{"formula": "hexagonal titanium diboride", "sg": "P6/mmm", "case": "H diffusing interstitially, over-barrier hopping only, along the fastest axis, (001) in-plane", "xc": "RPBE + harmonic transition-state theory on rescaled r2SCAN geometries and vibrations", "remark": "not checked against measurements", "log10 of the diffusivity in m²/s (100 °C)": -13.9, "log10 of the diffusivity in m²/s (400 °C)": -10.8, "log10 of the diffusivity in m²/s (800 °C)": -9.3, "activation energy of diffusion (Arrhenius slope at 400 °C) [eV]": 0.52, "log10 of the diffusion prefactor D0 in m²/s (400 °C)": -6.9}